First-principles data

B substituting for Si in plane 3 (site 4, 4 Si neighbors) at the a-Ti₀.₅₀Si₀.₅₀/Si interface, sample 14 by r2SCAN (VASP, relaxed) -> impurity segregation energy from the bulk -0.498 eV, electron injection barrier shift 0.295 eV, added volume ΔV from the dopant -10.2 Å3
O-Si(IV)-O hopping route for lead at the Si(001)/SiO₂ boundary strained to +0.7% (structure A, around site #8, 134° and 125° Si-O-Si angles) by PET-MAD (a learned potential) -> formation energy E_f relative to the atom in bulk crystalline Si 2.84 eV, site energy difference (final site minus initial site) -0.818 eV
C migration along the Si⁰-Si³⁺-O path at the Si(110)/SiO₂ interface (model H, entry 38, Si-Si bond length 2.33 Å, Si-O-Si angle 137°) by r2SCAN (VASP, on a learned potential's structure) -> site energy difference (final site minus initial site) 4.51 eV, migration barrier E_m 4.51 eV
S hopping along O-Si⁴⁺-O in amorphous SiO2, model C (around 38: Si-O-Si 127° and 138°) by PET-MAD (a learned potential) -> site energy difference (final site minus initial site) 0.450 eV, migration barrier E_m 0.632 eV
a Σ11(113) grain boundary in Rh with B for its tight atom by r2SCAN (VASP, on a learned potential's structure, coarse mesh) -> ΔE_seg per defect -0.4 eV, γ_GB -0.0425 J/m^2
P for Si in the film (site 3, with 5 Ti and 2 Ge as neighbours) at a contact of amorphous Ti0.62(Si,Ge)0.38 on Si0.5Ge0.5, sample 1 by PET-MAD (a learned potential, unrelaxed) -> impurity segregation energy from the bulk -0.87 eV
In substituting for Si in plane 4 (site 1, 4 Si neighbors) at the a-Pt₀.₅₀Si₀.₅₀/Si interface, sample 1 by a tunnelling model on HSE06 with spin–orbit coupling -> decimal logarithm of the specific contact resistivity in ohm cm² -9.12
a-Ti₀.₅₀(Si,Ge)0.50/Si₀.₅Ge₀.₅ (wide contact sample 6, dopant: Sb on Ge, plane 4, site 6, NN: 2 Ge, 2 Si) by PET-MAD (a learned potential, unrelaxed) -> impurity segregation energy from the bulk -0.152 eV